First-principles data

bare Ru(0001), bis(ethylcyclopentadienyl)ruthenium adsorbed on a full inhibitor layer of bis(dimethylamino)dimethylsilane (bound by SiMe2(NMe2)2 → SiC6H17N2* + ½ H2; 1.9 per nm²), 1.57 nm² cell by transition-state theory on r²SCAN+rVV10 (remark: not checked against measurements; with estimated vibrations) -> E_a(molecular desorption, 250 °C) in the Arrhenius rate law 0.68 eV, log10 of the pre-exponential factor for molecular desorption in s⁻¹ at 250 °C 18.2, log10 of the molecular desorption rate constant in s⁻¹ at 150 °C 10.2, log10 of the molecular desorption rate constant in s⁻¹ at 250 °C 11.7, log10 of the molecular desorption rate constant in s⁻¹ at 350 °C 12.8
a-SiO2 with a surface OH coverage of 4.1 per nm², imidazole adsorbed, surface cell area 1.45 nm² by transition-state theory on rev-vdW-DF2//r²SCAN+rVV10 (remark: not checked against measurements; one patch of a glass that a learned potential made; the slab has a lower form) -> E_a(molecular desorption, 250 °C) in the Arrhenius rate law 1.19 eV, log10 of the molecular desorption rate constant in s⁻¹ at 150 °C 2.7, log10 of the molecular desorption rate constant in s⁻¹ at 250 °C 5.5, log10 of the molecular desorption rate constant in s⁻¹ at 350 °C 7.3, log10 of the molecular desorption rate constant in s⁻¹ at 450 °C 8.6
a-HfO2 with a surface OH coverage of 6.7 per nm², tetrakis(tert-butoxo)hafnium adsorbed, surface cell area 2.39 nm² by transition-state theory on ωB97M-V//r²SCAN+rVV10 (remark: not checked against measurements; one patch of a glass that a learned potential made) -> E_a(molecular desorption, 250 °C) in the Arrhenius rate law 2.59 eV, log10 of the molecular desorption rate constant in s⁻¹ at 150 °C -5.5, log10 of the molecular desorption rate constant in s⁻¹ at 250 °C 0.4, log10 of the molecular desorption rate constant in s⁻¹ at 350 °C 4.4, log10 of the molecular desorption rate constant in s⁻¹ at 450 °C 7.3
amorphous Si3N4 surface with 4.3 NH2 nm⁻² and 4.3 NH nm⁻², HfCl4 adsorbed on a full inhibitor layer of benzenethiol (bound by PhSH + NH2* → C6H5S* + NH3; 3.4 per nm²), less one molecule per cell,, surface cell area 1.16 nm² by transition-state theory on r²SCAN+rVV10 (remark: not checked against measurements; one patch of a glass that a learned potential made; the slab has a lower form; with estimated vibrations) -> E_a(molecular desorption, 250 °C) in the Arrhenius rate law 1.34 eV, log10 of the pre-exponential factor for molecular desorption in s⁻¹ at 250 °C 18.6, log10 of the molecular desorption rate constant in s⁻¹ at 150 °C 2.6, log10 of the molecular desorption rate constant in s⁻¹ at 250 °C 5.7, log10 of the molecular desorption rate constant in s⁻¹ at 350 °C 7.8
a-Al2O3 with a surface OH coverage of 7.2 per nm², MoOCl4 adsorbed on a full inhibitor layer of acetic acid (bound by AcOH + OH* → C2H3O2* + H2O; 5.4 per nm²), surface cell area 1.11 nm² by transition-state theory on r²SCAN+rVV10 (remark: not checked against measurements; one patch of a glass that a learned potential made; the reference layer relaxed to a lower form; the slab has a lower form; with estimated vibrations) -> E_a(molecular desorption, 400 °C) in the Arrhenius rate law 0.97 eV, log10 of the pre-exponential factor for molecular desorption in s⁻¹ at 400 °C 17.5, log10 of the molecular desorption rate constant in s⁻¹ at 250 °C 8.2, log10 of the molecular desorption rate constant in s⁻¹ at 400 °C 10.3, log10 of the molecular desorption rate constant in s⁻¹ at 550 °C 11.6
bare W(110), (cyclopentadienyl)tris(dimethylamido)hafnium adsorbed on a full inhibitor layer of N,N-dimethylaniline (bound by PhNMe2 → C8H10N* + ½ H2; 2.0 per nm²), less one molecule per cell,, 1.48 nm² cell by transition-state theory on r²SCAN+rVV10 (remark: not checked against measurements; with estimated vibrations) -> E_a(molecular desorption, 250 °C) in the Arrhenius rate law 2.24 eV, log10 of the pre-exponential factor for molecular desorption in s⁻¹ at 250 °C 24.0, log10 of the molecular desorption rate constant in s⁻¹ at 150 °C -2.6, log10 of the molecular desorption rate constant in s⁻¹ at 250 °C 2.5, log10 of the molecular desorption rate constant in s⁻¹ at 350 °C 5.9
amorphous WO3 with an OH density of 4.1 nm⁻², as a model of native W oxide, (cyclopentadienyl)tris(dimethylamido)hafnium adsorbed, surface cell area 1.46 nm² by transition-state theory on optB88-vdW//r²SCAN+rVV10 (remark: not checked against measurements; one patch of a glass that a learned potential made) -> E_a(molecular desorption, 250 °C) in the Arrhenius rate law 1.69 eV, log10 of the molecular desorption rate constant in s⁻¹ at 150 °C 1.4, log10 of the molecular desorption rate constant in s⁻¹ at 250 °C 5.3, log10 of the molecular desorption rate constant in s⁻¹ at 350 °C 7.9, log10 of the molecular desorption rate constant in s⁻¹ at 450 °C 9.8
bare Cu(111), MoCl5 adsorbed on a full inhibitor layer of ethanol (bound by EtOH → C2H5O* + ½ H2; 4.7 per nm²), less one molecule per cell,, 1.48 nm² cell by transition-state theory on optB88-vdW//r²SCAN+rVV10 (remark: not checked against measurements; the inhibitors move aside, over an unknown barrier; with estimated vibrations) -> E_a(molecular desorption, 400 °C) in the Arrhenius rate law 2.75 eV, log10 of the molecular desorption rate constant in s⁻¹ at 250 °C -8.8, log10 of the molecular desorption rate constant in s⁻¹ at 400 °C -2.9, log10 of the molecular desorption rate constant in s⁻¹ at 550 °C 0.9
clean (110) facet of Mo, tetrakis(dimethylamido)titanium adsorbed, surface cell area 1.12 nm² by transition-state theory on rev-vdW-DF2//r²SCAN+rVV10 (remark: this method missed its lab check on desorption) -> E_a(molecular desorption, 250 °C) in the Arrhenius rate law 3.08 eV, log10 of the molecular desorption rate constant in s⁻¹ at 150 °C -13.4, log10 of the molecular desorption rate constant in s⁻¹ at 250 °C -6.4, log10 of the molecular desorption rate constant in s⁻¹ at 350 °C -1.6, log10 of the molecular desorption rate constant in s⁻¹ at 450 °C 1.8